Simulation summary

NbSe$_2$, freestanding sheet, in-plane strain: +1%, biaxial / r2SCAN / DOS within ~0.2 eV of E$_F$ 0.969 states/eV per atom / strain energy 2.647 meV/atom / mean normal membrane stress (tension positive) 1.244 N/m
B1 TiC / PBE / DOS within ~0.2 eV of E$_F$ 0.150 states/eV per atom / average Fermi velocity 5.697 10⁵ m/s
TiMoTe$_4$ [P$\bar{6}$m2], under +1.5% shear between [11$\bar{2}$0] and [0001] / rev-vdW-DF2 / DOS within ~0.2 eV of E$_F$ 0.324 states/eV per atom
Cu$_3$Fe [Fm$\bar{3}$m] / PBE / DOS within ~0.2 eV of E$_F$ 0.575 states/eV per atom / average Fermi velocity 4.365 10⁵ m/s / degree of spin polarisation around E$_F$ -46.14 % / largest local magnetic moment (spin contribution) 2.774 μ_B
FeCoNi$_2$ [Pmm2], uniaxially strained by +1% along [001] / optB86b-vdW / DOS within ~0.2 eV of E$_F$ 1.042 states/eV per atom / average Fermi velocity 2.599 10⁵ m/s / degree of spin polarisation around E$_F$ -68.06 % / largest local magnetic moment (spin contribution) 2.583 μ_B / strain energy 0.750 meV/atom / σ$_{uniaxial}$ (tensile > 0) 2.146 GPa
PbSi$_3$C$_2$Ge$_2$ [Amm2], at a pressure of 10 GPa / PBEsol / DOS within ~0.2 eV of E$_F$ 0.228 states/eV per atom
In$_3$GaN$_3$As [Pm], uniaxially strained by -1.2% along [100] / r2SCAN / DOS within ~0.2 eV of E$_F$ 0.099 states/eV per atom / strain energy 1.454 meV/atom / σ$_{uniaxial}$ (tensile > 0) -2.148 GPa
body-centered cubic Al / WC / DOS within ~0.2 eV of E$_F$ 0.428 states/eV per atom
Co$_2$Cu$_3$ [R$\bar{3}$m] / PBEsol / DOS within ~0.2 eV of E$_F$ 0.892 states/eV per atom / degree of spin polarisation around E$_F$ -60.79 % / largest local magnetic moment (spin contribution) 1.531 μ_B
SnWSe$_4$ [P$\bar{6}$m2], lattice parameters set to SnWS$_4$ values / rev-vdW-DF2 / DOS within ~0.2 eV of E$_F$ 0.370 states/eV per atom
In$_2$B$_2$P$_3$As [Pmm2] / PBEsol / DOS within ~0.2 eV of E$_F$ 0.085 states/eV per atom
Ti$_2$TaWN$_4$ [P3m1], (0001) plane strained biaxially by -3% / SCAN / DOS within ~0.2 eV of E$_F$ 0.369 states/eV per atom